DFT results

AlN(0001) surface with 3/4 of the topmost Al atoms terminated by OH and the remaining 1/4 by H2O, surface O atom (bonded to 2 H and Al; donating an H bond to Cl, donating an H bond to O; level with the adsorbate-free surface's top heavy atom) beside intact adsorbed SiCl4, surface coverage 1.00 nm⁻² by r2SCAN on r2SCAN+rVV10 geometries (remark: the slab has an unscreened polarization field; the surface is metastable, as it has a lower form; partly dissociated, with a bond stretched by over 18%; a bond of the surface opens) → net Bader charge of the oxygen atom in the ground state -1.45 e, O Bader charge (core-hole state, incl. hole charge) -0.90 e
bixbyite indium oxide in Ia-3, No. 206, Mo_In–N_O center, charge +2, on the In site with 6 O at 2.13 to 2.23 Å, atom: O with 1 Mo at 1.90 Å and 3 In at 2.30 to 2.42 Å, 1.9 Å from the defect by r2SCAN → net Bader charge on O in the ground state -1.17 e, O Bader charge variation ΔQ with respect to the perfect lattice 0.12 e
0.5 ML O(3-fold hollow)/W(110)-(2×1), O atom (in ClMoO2; bonded to Mo, and to W of the surface) of reacted MoO2Cl2 (split into ClMoO2 (on W) and Cl (on W)), surface coverage 0.88 nm⁻² by r2SCAN on r2SCAN+rVV10 geometries (remark: other products may be lower) → net Bader charge of the oxygen atom in the ground state -0.87 e, O Bader charge (core-hole state, incl. hole charge) -0.63 e, Bader electrons gained by the adsorbate upon core-hole creation (overestimates the charge transfer) 0.88
monoclinic HfO2 in P21/c, Al on Hf's site next to Nb on Hf's site, charge 0 by r2SCAN → O QTAIM charge (single atom, 2.9 Å from the defect centre, higher-valued of 2 site types there) -1.33 e, Bader charge of one O atom 3.1 Å from the defect center (lower value of the 2 types at that distance) -1.37 e, O QTAIM charge (single atom, 3.1 Å from the defect centre, higher-valued of 2 site types there) -1.25 e, q_Bader(Hf) for one atom 3.1 Å from the defect center 2.66 e, q_Bader(O) for one atom 3.2 Å from the defect center -1.31 e, q_Bader(O) for one atom 3.7 Å from the defect center -1.40 e